Simulation summary

TiVS$_2$ in Pmc2$_1$, No. 26 | LDA | density of electronic states g(E) within roughly 0.2 eV on either side of the Fermi level 0.609 states/eV per atom
ordered Hf$_{0.4}$Zr$_{0.6}$N(100) in C2/m, No. 12, 9.3 Å film | r²SCAN+SOC | density of electronic states g(E) within roughly 0.2 eV on either side of the Fermi level 0.265 states/eV per atom
ZnAl$_3$C$_3$(11$\bar{2}$0) in R3m, No. 160, 8.4 Å film | r²SCAN | density of electronic states g(E) within roughly 0.2 eV on either side of the Fermi level 0.376 states/eV per atom
MgAg$_2$Al(110) in Fm$\bar{3}$m, No. 225, 9.2 Å film | PBE | density of electronic states g(E) within roughly 0.2 eV on either side of the Fermi level 0.350 states/eV per atom
MnP-type PdSi | PBE | density of electronic states g(E) within roughly 0.2 eV on either side of the Fermi level 0.288 states/eV per atom
PdNi in R-3m, (11-20) surface, 5.4 Å film | PBE | density of electronic states g(E) within roughly 0.2 eV on either side of the Fermi level 1.762 states/eV per atom | spin polarization near the Fermi level -82.27 % | maximum site-projected spin moment 0.944 μB
W$_2$Mo(001) in Fmmm, No. 69, 20.0 Å film | LDA | density of electronic states g(E) within roughly 0.2 eV on either side of the Fermi level 0.619 states/eV per atom
CoNiCu(110) in I4mm, No. 107, 5.2 Å film | PBE | density of electronic states g(E) within roughly 0.2 eV on either side of the Fermi level 1.171 states/eV per atom | spin polarization near the Fermi level -75.37 % | maximum site-projected spin moment 1.911 μB